Simulation summary

NaLu2AgO4 [P-3m1, #164] | DFT (r2SCAN) | highest Γ-point phonon frequency without LO–TO splitting 628 1/cm | position of the strongest Raman peak 615 1/cm | Raman scattering efficiency of the strongest peak above 50 cm⁻¹ 118.9 10⁻⁹ per cm and steradian | total Raman scattering efficiency above 50 cm⁻¹ (excluding LO modes) 248.1 10⁻⁹ per cm and steradian | integrated intensity of the dominant Raman line normalised to the sum over all lines above 50 cm⁻¹ (LO lines excluded) 48 %